| formula | case | method | remark | result |
|---|---|---|---|---|
| Si(100)-(2×1), with one H on each dimer atom | adsorbed product of the step Si-H* + HfBr4 → Si-HfBr3* + HBr, coverage 0.85 per nm² | r2SCAN on r2SCAN+rVV10 geometries | the product may have lower forms | ΔE_vac relative to the adsorbate-free surface 0.07 eV |
| amorphous InGaZnO4 of low density (4.75 g/cm³) | Ga atom (neighbours O at 1.79, 1.85, 1.86 and 1.94 Å; nearest metal Zn at 2.76 Å; 1.73 Å from the defect) at an O vacancy (charge +2; the missing O was bonded to 2 In and 1 Ga; nearest metals Ga at 1.7 Å, In at 2.5 Å, In at 2.7 Å, Zn at 3.1 Å and In at 3.4 Å) | r2SCAN meta-GGA | such values missed their lab check; a learned potential made the glass | C_Q (e²qQ/h) of ⁷¹Ga 24.6 MHz; asymmetry parameter of the nuclear quadrupole interaction 0.46 |
| AlN(10-10), with one NH2 on each top Al and one H on each top N | loss peak (mostly the scissor of NH2 bonded to Al) in the infrared difference spectrum (after less before, reacting groups only, field normal to the surface, 20 cm-1 line width) of the step N-H* + HfCl4 → N-HfCl3* + HCl, 0.9 nm² cell | r2SCAN+rVV10 | noisy force constants; the product may have lower forms | vibrational frequency in the harmonic approximation 1557 cm-1 |
| methylated amorphous SiO2 (a model of SiOCH), with 2.8 Si-CH3 and 1.4 OH per nm² | (diisopropylamino)silane adsorbed, 1.45 nm² cell, gas at 10 Pa | transition-state theory on optB88-vdW//r2SCAN+rVV10 | not checked against measurements; one patch of a glass that a learned potential made; the slab may have a lower form | log₁₀ of the equilibrium fractional surface coverage of the undissociated molecule at 250 °C, reactions excluded -6.2 |
| an O vacancy holding one H in amorphous In-Ga-Zn oxide (In:Ga:Zn = 4:1:1) | - | r2SCAN meta-GGA | a learned potential made the glass; not checked against measurements | standard deviation over vacancy sites of the energy change per H on trapping H from H₂ gas, charge 0 for the empty and +1 for the filled vacancy, Fermi level at the conduction band minimum (CBM) 0.24 eV; standard deviation over vacancy sites of the energy change per H on trapping H from H₂ gas, charge +2 for the empty and +1 for the filled vacancy, Fermi level at the conduction band minimum (CBM) 0.46 eV |
| gas-phase dissociative ionization e⁻ + IrMe(CO)3 → IrMe(CO)2⁺ + CO + 2 e⁻ | - | B2GP-PLYP-D3(BJ)//ωB97X-D3(BJ) | not checked against measurements | minimum energy thermochemically required for the reaction at 0 K 10.19 eV |
| monoclinic hafnium oxide | Hf interstitial (Hfᵢ), spin state with total moment 0 μB for defect charge +4 and 1 μB for defect charge +3 | DD-r2SCAN | an unsure charge correction; such values missed their lab check | 0 K emission peak width (FWHM) for capture of a CBM electron by the +4 charge state 0.50 eV |
| dissociation of adsorbed HCOOH into adsorbed COOH and H on F-precovered Mo(110) (7.1 F atoms per nm²) | 1.12 nm² surface supercell | harmonic transition-state theory on rev-vdW-DF2 | this method missed its lab check on clean surfaces' barriers; the barrier may be too high, as the path starts above the reactants' lowest state; the layer rearranges into a higher form than its reference, and a lower one may exist | lg(k_rev/s⁻¹) at 300 °C, site-normalised, unit coverages 6.8 |
| dissociation step CH₃C(CH₂)CH₂(ad) → C(CH2)3(ad) + H(ad) on the Ru(101̄1) facet | tmm: trimethylenemethane | optB88-vdW//rev-vdW-DF2 | the same calculation in rev-vdW-DF2 missed its lab check | E_TS − E_IS, with the adsorbed reactant as initial state 0.41 eV |
| bare β-Si3N4(0001) | C atom (in CH3O; bonded to 3 H and O) of reacted MeOH (split into CH3O (on Si) and H (on N)), coverage 0.67 per nm² | HSE06 ΔSCF on r2SCAN+rVV10 geometries | not checked against measurements; the surface is metastable, as it has a lower form; other products may be lower | C 1s CLS (reference: C bonded to 3 H and O in gas-phase MeOH) -1.15 eV |
| the gas-phase dissociation VO(OMe) → V(OMe) + O | - | PBE0-D3(BJ)//ωB97X-D3(BJ) | not checked against measurements | BDE(0 K) 6.18 eV |
| polar dissociation of an isolated SiH₂(OH₂) molecule to SiH₂⁻ and H₂O⁺ by electron impact | - | PBE0-D3(BJ)//ωB97X-D3(BJ) | not checked against measurements | minimum energy thermochemically required for the reaction at 0 K 11.81 eV |
| B4 zinc oxide | Sn–vacancy defect pair (SnZn–VZn), charge +1, spin 1/2, about C1 symmetry, nucleus: Zn with 4 O at 1.94 to 2.00 Å, 2.0 Å from the atom with the most spin | HSE06 hybrid DFT | - | C_Q(⁶⁷Zn) 15.9 MHz; nuclear quadrupole coupling asymmetry η 0.25; spin density integrated over the atom's Voronoi cell 0.006 electrons; s-projected spin magnetization within the atom's PAW sphere -0.005 electrons; local p-channel spin population (PAW-sphere projection) -0.006 electrons; d contribution to the site's PAW-sphere spin magnetisation 0.017 electrons |
| amorphous gallium zinc oxide with an atomic Ga:Zn ratio of 1:5 | Ga atom (bonded to 4 O; 3.36 Å from the defect) at interstitial H (charge -1; as H on metal; nearest metals Zn at 1.7 Å, Zn at 1.8 Å, Zn at 2.6 Å, Zn at 3.3 Å and Zn at 3.3 Å) | LAK on r2SCAN geometries | such values missed their lab check; a learned potential made the glass; usually not the lowest form at this charge | C_Q (e²qQ/h) of ⁷¹Ga 9.7 MHz |
| rutile tin dioxide | Si substitutional on Sn (SiSn), charge +1, spin 1/2, about C2v symmetry, nucleus: Sn with 6 O at 2.03 to 2.24 Å, 2.24 Å from the atom with the most spin, mean of 2 alike | HSE06 hybrid DFT | the isotropic part lacks core polarization | ¹¹⁹Sn isotropic hyperfine parameter 100 MHz; axial hyperfine parameter b(¹¹⁹Sn) in A∥ = a + 2b 6.11 MHz |
| amorphous mixed oxide of indium, gallium and zinc in the atomic proportions 4:2:3 | In atom (with a share of the trapped electrons; neighbours O at 2.10, 2.18, 2.21 and 2.37 Å; nearest metal Ga at 3.13 Å; 1.67 Å from the defect) at an O vacancy (charge 0; the missing O was bonded to 2 In, 1 Ga and 1 Zn; nearest metals In at 1.7 Å, Zn at 1.9 Å, In at 2.5 Å, Ga at 2.6 Å and Zn at 3.5 Å) | r2SCAN meta-GGA | such values missed their lab check, which had only other elements; a learned potential made the glass; it may ionize in a larger cell | nuclear quadrupole interaction constant C_Q(¹¹⁵In) -230 MHz; asymmetry parameter of the nuclear quadrupole interaction 0.78 |